compound	space group	system	method	remark	result
HfNb2N	P4/nmm	-	vdW-DF	-	N(E) within ~0.2 eV of EF 0.912 states/eV per atom
MoNiSi	Imma	on the lattice of MoNiGa	DFT-LDA	-	N(E) within ~0.2 eV of EF 0.699 states/eV per atom
AgAl3	P4/nmm	-	HSE06 hybrid DFT	doubtful: differences from other cells or methods may come from unequal k-meshes, smearings or other settings	N(E) within ~0.2 eV of EF 0.300 states/eV per atom
MnP-type NiGe	-	-2% biaxial strain in the (001) plane	WC	-	N(E) within ~0.2 eV of EF 0.360 states/eV per atom; avg. in-plane stress (+ = tension) -4.519 GPa
FeWB4	Immm	-	HSE06 hybrid DFT	-	N(E) within ~0.2 eV of EF 0.239 states/eV per atom; spin polarization near EF -27.87 %; largest on-site spin moment 3.559 Bohr magnetons
LaRh2B2O	I4/mmm	-	HSE06 hybrid DFT	-	N(E) within ~0.2 eV of EF 0.279 states/eV per atom
Cr2Ta2C3	C2/m	-	DFT (PBEsol)	-	N(E) within ~0.2 eV of EF 0.476 states/eV per atom
NbAgCo4	F-43m	-	DFT (PBEsol)	-	N(E) within ~0.2 eV of EF 1.414 states/eV per atom; spin polarization near EF -57.15 %; GH 97.06 GPa; Hill Young's modulus EH 254.2 GPa; elastic stiffness c11 336.7 GPa; elastic stiffness c12 165.3 GPa
Pd7In	Fm-3m	-	r2SCAN meta-GGA	doubtful	N(E) within ~0.2 eV of EF 1.333 states/eV per atom
Ca2AgPt3	R-3m	-	DFT (PBEsol)	-	N(E) within ~0.2 eV of EF 0.553 states/eV per atom; GH 55.78 GPa; Hill Young's modulus EH 146.1 GPa; elastic stiffness c11 225.9 GPa; elastic stiffness c12 91.97 GPa; elastic stiffness c13 78.03 GPa
ZrAgGa	P-6m2	on the lattice of ZrAgAl	DFT (PBEsol)	-	N(E) within ~0.2 eV of EF 0.690 states/eV per atom; ⟨vF⟩ 3.754 10⁵ m/s; orientationally averaged unscreened plasma frequency 4.018 eV; unscreened plasma energy in the basal plane 3.126 eV; bare c-axis plasma frequency ωp,c 5.374 eV; ρ × λ (directional average) 13.18 10⁻¹⁶ Ω m²
SrIrCuZn	R3m	-1.5% uniaxial strain along [1-100]	r²SCAN+SOC	-	N(E) within ~0.2 eV of EF 0.422 states/eV per atom; ⟨vF⟩ 4.741 10⁵ m/s; E_strained − E_unstrained 2.185 meV/atom; uniaxial stress (tension positive) -2.183 GPa